DFT results

When a surface N atom (bonded to Si, and to Mo of the adsorbate; accepting an H bond from N; level with the adsorbate-free surface's top heavy atom) beside the adsorbed product of the step N-MoCl4* + N2H4 → N-MoCl3(NHNH2)* + HCl (earlier: MoCl5 binds at N-H and loses Cl as HCl) on β-Si3N4(0001) with 6.0 NH2 and 6.0 NH per nm² (coverage 0.67 per nm²) is calculated with r2SCAN on r2SCAN+rVV10 geometries (remark: the product may have lower forms), the Bader charge of N (ground state) is -1.50 e and the Bader charge of N (with the core hole, counting its charge) is -1.28 e.

We ran r2SCAN on r2SCAN+rVV10 geometries on an N atom (in C4H12NSi; bonded to 2 C and Si, and to Ga of the surface) of reacted SiMe3(NMe2) (split into C4H12NSi (on Ga and N) and CH3 (on Ga)) on GaN(10-10) (clean surface) (coverage 1.01 per nm²) (remark: other products may be lower) and found that its Bader charge of N (ground state) is -1.46 e, its Bader charge of N (with the core hole, counting its charge) is -1.30 e and its adsorbate's gain of Bader electrons with the core hole (which overstates the charge transfer) is 0.24.

We ran r2SCAN on r2SCAN+rVV10 geometries on an N atom (in NH2; bonded to 2 H, and to O of the surface; accepting an H bond from O) of reacted NH (turned into NH2 (with H from the slab, on O)) on a-SiO2 with OH coverage of 4.1 nm⁻² (coverage 0.69 per nm²) (remark: one small patch, and a learned potential made the glass; the surface is metastable, as it has a lower form; other products may be lower) and found that its Bader charge of N (ground state) is -0.62 e, its Bader charge of N (with the core hole, counting its charge) is -0.78 e and its adsorbate's gain of Bader electrons with the core hole (which overstates the charge transfer) is 0.53.

When a Ti atom occupying an Al lattice site (TiAl) in wurtzite aluminium nitride (charge +1) is calculated with r²SCAN, the Bader charge of N (mean over 4 atoms 1.9 Å from the defect's centre) is -2.12 e, the Bader charge of N (one atom 3.0 Å from the defect's centre) is -2.40 e and the Bader charge of Al (mean over 10 atoms 3.1 Å from the defect's centre) is 2.40 e.

When an N atom (in C6H18N3Si; bonded to 2 C and Si, and to Ru of the surface; one of 2 alike) of reacted SiH(NMe2)3 (split into C6H18N3Si (on Ru) and H (on Ru)) on clean Ru(0001) (coverage 0.99 per nm²) is calculated with r2SCAN on r2SCAN+rVV10 geometries (remark: other products may be lower), the Bader charge of N (ground state) is -1.41 e, the Bader charge of N (with the core hole, counting its charge) is -1.29 e and the adsorbate's gain of Bader electrons with the core hole (which overstates the charge transfer) is 0.66.

When a surface N atom (bonded to 5 Ti, and to Hf of the adsorbate; 0.1 Å above the adsorbate-free surface's top heavy atom) beside the adsorbed product of the step HfCp(NMe2)3 → Hf(C5H5)(NMe2)2* + NMe2* on bare TiN(100) (coverage 0.86 per nm²) is calculated with r2SCAN on r2SCAN+rVV10 geometries (remark: the program warned about the relaxation's electronic state; the product may have lower forms), the Bader charge of N (ground state) is -1.91 e and the Bader charge of N (with the core hole, counting its charge) is -1.57 e.